First-principles data

an extra F atom at the dangling bond of a Si atom bound to three C atoms in the vicinity of the SiO2/4H-SiC(11-20) interface (interface 1, depth 0.8 Å on the 4H-SiC side) was studied in TASK (remark: one site in one model; shallow levels aren't counted; a lower structure may be missing), where its thermodynamically stable charge state with EF at the 4H-SiC valence band maximum equals 1 e and its stable charge state for EF at the 4H-SiC conduction band minimum equals 0.00 e.